Simulation summary

We ran DFT-r2SCAN on As2Cr2MnO10 in Fddd, #70 and found that its net magnetic moment μ is 0.6 μB/atom.

When Mn3S2Se in I-4m2, #119 (spins alternating (100) planes) is calculated with revPBE, the net magnetic moment μ is 0.0 μB/atom.